When the reaction Ru(C6H6)(tmm)* → Ru(C6H6)* + tmm* on Ru(0001) (tmm: trimethylenemethane) is calculated with RPBE//rev-vdW-DF2 (remark: the path may rise further; only an estimate, as no saddle converged; the reactant is unbound in this method, so this means little), the forward barrier Ea,fwd, referenced to the adsorbed reactant is 2.47 eV.
When the reaction MoO(PhMe)* → Mo(PhMe)* + O* on Mo(110) is calculated with RPBE//rev-vdW-DF2 (remark: the saddle has no imaginary mode on a rigid slab), the forward barrier Ea,fwd, referenced to the adsorbed reactant is 0.62 eV.